DFT results

Task: estimate the DFT-r2SCAN result for alumina (R-3c) (corundum phase, (11-20) biaxial tension, equal in-plane strains, relaxed along the plane normal).
Answer: distance between the Al-O neighbours that the load stretches most (at 0% biaxial strain) 1.967 Å, distance between the Al-O neighbours that the load stretches most (at 0.8% biaxial strain) 1.983 Å, distance between the Al-O neighbours that the load stretches most (at 2% biaxial strain) 2.007 Å, distance between the Al-O neighbours that the load stretches most (at 4% biaxial strain) 2.054 Å, distance between the Al-O neighbours that the load stretches most (at 6% biaxial strain) 2.106 Å and distance between the Al-O neighbours that the load stretches most (at 8% biaxial strain) 2.171 Å